## monoclinic Sr2CaZr3N6 in C2/m
DFT-r2SCAN results
harmonic average of the effective mass of holes over crystal directions: 0.426 m_e
maximum zone-centre phonon frequency ω_max of the modelled cell: 606.3 cm^-1
mixing enthalpy with respect to R-3m CaZrN2 and R-3m SrZrN2: 13.34 meV atom⁻¹

## Sn3Ge3Se3STe2 in Cm
DFT-r2SCAN results
harmonic average of the effective mass of holes over crystal directions: 0.141 m_e
Hill shear modulus: 18.50 GPa
Young's modulus E in the Hill approximation: 46.21 GPa
maximum zone-centre phonon frequency ω_max of the modelled cell: 243.0 cm^-1
ν_VRH: 0.249
longitudinal sound speed in the polycrystalline material: 3.153 km/s